α-cristobalite SiO2(101) with a single-silanol surface concentration of 4.9 × 10¹⁴ cm⁻², reaction O-AlMe2* + AcOH → O-AlMe(OAc)* + CH4 (co-reactant's ligand exchange; following O-H* + AlMe3 → O-AlMe2* + CH4; the grafted Al is bonded to one O and one OH of the surface), 1.63 nm² cell
functional: HSE06-D3(BJ)//r2SCAN+rVV10
lowest unoccupied orbital energy of the slab on the vacuum scale after the step, once any gaseous product has left: -1.20 eV

β-Si3N4(0001) terminated with 6.0 NH2 and 6.0 NH groups per nm², reaction Si-N-H* + WF6 → Si-N-WF5* + HF (next cycle's ligand exchange; following N-H* + SiCl4 → N-SiCl3* + HCl and then N-SiCl3* + NH3 → N-SiCl2(NH2)* + HCl and then N-SiCl2(NH2)* + NH3 → N-SiCl(NH2)2* + HCl and then N-SiCl(NH2)2* + NH3 → N-Si(NH2)3* + HCl; the grafted Si is bonded to one NH of the surface), 1.50 nm² cell
functional: HSE06-D3(BJ)//r2SCAN+rVV10
lowest unoccupied orbital energy of the slab on the vacuum scale after the step, once any gaseous product has left: -3.40 eV